Simulation summary

formula	system	method	remark	electron-impact TICS at 70 eV [Å²]	electron-impact TICS at 100 eV [Å²]	electron-impact TICS at 200 eV [Å²]	electron-impact TICS at 500 eV [Å²]	electron-impact TICS at 1000 eV [Å²]
gaseous IrCl(PF3)2	name: chlorobis(trifluorophosphine)iridium	binary-encounter-Bethe (BEB) theory on G0W0 levels//ωB97X-D3(BJ)	not checked against measurements	20.4	20.8	17.9	11.3	7.03
gaseous Zr(CH2SiMe3)Cl3	name: trichloro(trimethylsilylmethyl)zirconium	binary-encounter-Bethe (BEB) theory on G0W0 levels//ωB97X-D3(BJ)	not checked against measurements	30.5	29.2	22.5	12.9	7.74
gaseous Cu(acac)(C2Me2)	name: (acetylacetonato)(2-butyne)copper	binary-encounter-Bethe (BEB) theory on G0W0 levels//ωB97X-D3(BJ)	not checked against measurements	29.4	29.5	24.9	15.6	9.73
gaseous AlCl2(NEt2)	name: dichloro(diethylamido)aluminium	binary-encounter-Bethe (BEB) theory on G0W0 levels//ωB97X-D3(BJ)	not checked against measurements	23.3	22.5	17.5	10.1	6.06
gaseous TiCl2(OEt)	name: dichloro(ethoxo)titanium	binary-encounter-Bethe (BEB) theory on G0W0 levels//ωB97X-D3(BJ)	not checked against measurements	17.7	17.3	13.9	8.18	4.97
gaseous LaBr2(NH2)	name: amidodibromolanthanum	binary-encounter-Bethe (BEB) theory on G0W0 levels//ωB97X-D3(BJ)	not checked against measurements	17.6	16.5	12.4	6.99	4.17
gaseous SiH2Br	name: bromosilyl radical	binary-encounter-Bethe (BEB) theory on G0W0 levels//ωB97X-D3(BJ)	not checked against measurements	8.63	7.95	5.81	3.20	1.89
gaseous InBr3(PMe3)	name: tribromo(trimethylphosphine)indium	binary-encounter-Bethe (BEB) theory on G0W0 levels//ωB97X-D3(BJ)	not checked against measurements	30.0	28.4	21.9	12.6	7.58
gaseous FeBr2(CO)4	name: dibromotetracarbonyliron	binary-encounter-Bethe (BEB) theory on G0W0 levels//ωB97X-D3(BJ)	not checked against measurements	23.1	23.0	19.2	11.9	7.36
gaseous SbCl3(NH3)	name: amminetrichloroantimony	binary-encounter-Bethe (BEB) theory on G0W0 levels//ωB97X-D3(BJ)	not checked against measurements	18.6	17.6	13.3	7.55	4.51
gaseous Ti(MeCp)H3	name: trihydrido(methylcyclopentadienyl)titanium	binary-encounter-Bethe (BEB) theory on G0W0 levels//ωB97X-D3(BJ)	not checked against measurements	19.8	19.2	15.1	8.83	5.35
gaseous ZnS	name: zinc monosulfide	binary-encounter-Bethe (BEB) theory on G0W0 levels//ωB97X-D3(BJ)	not checked against measurements	8.25	7.74	6.09	3.75	2.37
gaseous SiMe(OSiH3)	name: methyl(siloxo)silicon	binary-encounter-Bethe (BEB) theory on G0W0 levels//ωB97X-D3(BJ)	not checked against measurements	12.5	11.9	9.21	5.29	3.17
gaseous NEt3	name: triethylamine	binary-encounter-Bethe (BEB) theory on G0W0 levels//ωB97X-D3(BJ)	not checked against measurements	20.5	19.9	15.7	9.13	5.52
gaseous PBr3	name: phosphorus tribromide	binary-encounter-Bethe (BEB) theory on G0W0 levels//ωB97X-D3(BJ)	not checked against measurements	16.2	15.0	11.1	6.17	3.65
gaseous Zn(OMe)	name: methoxozinc	binary-encounter-Bethe (BEB) theory on G0W0 levels//ωB97X-D3(BJ)	not checked against measurements	8.21	8.26	7.12	4.64	2.98
gaseous B(SMe)3	name: tris(methanethiolato)borane	binary-encounter-Bethe (BEB) theory on G0W0 levels//ωB97X-D3(BJ)	not checked against measurements	23.6	22.3	16.9	9.55	5.70
gaseous GaMe2(NMe2)	name: (dimethylamido)dimethylgallium	binary-encounter-Bethe (BEB) theory on G0W0 levels//ωB97X-D3(BJ)	not checked against measurements	18.5	18.0	14.4	8.67	5.35
gaseous Pt(C2H4)(CO)2	name: dicarbonyl(ethylene)platinum	binary-encounter-Bethe (BEB) theory on G0W0 levels//ωB97X-D3(BJ)	not checked against measurements	18.5	18.3	15.0	9.03	5.54